Computed values

## a free-standing (100) film of 6 cation layers cut from polar orthorhombic (Pca21) Hf0.5Zr0.5O2, polar axis c, Hf and Zr in alternate planes, with 4 H2O taken up on each face per 26 Å² cell
r²SCAN+rVV10 results
remark: not checked against measurements
energy above the monoclinic bulk (space group P21/c), with H2O referenced to the free molecule at 0 K: -248.0 meV per cation
ΔE_bulk of the parent phase relative to the m-phase (P21/c): 38.7 meV per cation

## antipolar Pbca ZrO2 (201) slab in vacuum (8 cation layers), orientation given for a 10.1 × 5.3 × 5.1 Å bulk cell, each surface carrying 3 adsorbed H2O per 75 Å²
r²SCAN+rVV10 results
remark: not checked against measurements
energy above the monoclinic bulk (space group P21/c), with H2O referenced to the free molecule at 0 K: 210.9 meV per cation
ΔE_bulk of the parent phase relative to the m-phase (P21/c): 21.0 meV per cation

## a free-standing (001) film of 6 cation layers cut from monoclinic (P21/c) HfO2, with 4 H2O taken up on each face per 26 Å² cell
PBEsol on r²SCAN+rVV10 geometries results
remark: not checked against measurements
energy above the monoclinic bulk (space group P21/c), with H2O referenced to the free molecule at 0 K: -296.8 meV per cation